DFT results

We ran DFT (PBE) on monoclinic Lu₄S₅O (space group No. 8) and found that its d_avg (Lu site to first-shell neighbours) is 2.642 Å.